DFT results

[r²SCAN] Au₂AgCu₅ (Pbam): unscreened Drude ħω_p = 7.53 eV, unscreened plasma energy (minimum over polarisation directions) = 7.39 eV, quasi-static Q_LSPR (−ε_1/ε_2) at 633 nm = 1.4, solar energy absorption of an opaque layer = 21 %, daylight transmittance of a 10 nm film = 42 %, bandwidth of hyperbolic dispersion = 0.00 eV
[r²SCAN] SrB₁₂H₁₂ (P31c): average Bader volume of Sr = 18.3 Å3, average Bader volume of B = 6.6 Å3, average Bader volume of H = 10.7 Å3